DFT results

- Sc3AuO [Imma, no. 74]: DFT-r2SCAN volume 16.6 Å³/atom
- (101)-oriented RuIr2 surface [Immm, no. 71]: DFT-r2SCAN surface energy 2.63 J/m2